We ran ωB97M-V//r2SCAN+rVV10 on the reaction O-H* + Hf(NMe2)4 → O-Hf(NMe2)3* + HNMe2 (Hf(NMe2)4 = tetrakis(dimethylamido)hafnium) at a full inhibitor layer of tris(dimethylamino)(methyl)silane (bound by SiMe(NMe2)3 + H* → SiC5H15N2* + C2H7N; 1.4 per nm²) on a-SiO$_2$ (4.1 OH/nm²) (in-plane cell area 1.45 nm²) (remark: not checked against measurements; one patch of a glass that a learned potential made; the slab has a lower form) and found that its apparent activation energy relative to the separated reactants is -0.61 eV, its E$_a$ from the adsorbed state is 0.43 eV, its reaction energy before product desorption, relative to the separated reactants is -1.50 eV and its ΔE$_{rxn}$ (separated reactants → separated products) is -1.03 eV. We ran rev-vdW-DF2//r2SCAN+rVV10 on the reaction N-H* + MoCl5 → N-MoCl4* + HCl at a full inhibitor layer of trichloro(propyl)silane (bound by Si(nPr)Cl3 + H* → SiC3H7Cl2* + HCl; 2.6 per nm²) on a-Si$_3$N$_4$ with an areal density of 4.3 per nm² for NH$_2$ and 4.3 per nm² for NH (in-plane cell area 1.16 nm²) (remark: not checked against measurements; from a constrained structure, not a true saddle; its edge-sharing tetrahedra may be unusually reactive; one patch of a glass that a learned potential made; the slab has a lower form) and found that its apparent activation energy relative to the separated reactants is 1.23 eV, its E$_a$ from the adsorbed state is 1.90 eV and its change in transition-state energy due to the inhibitor (inhibited − uninhibited, most favorable site on each) is 2.07 eV.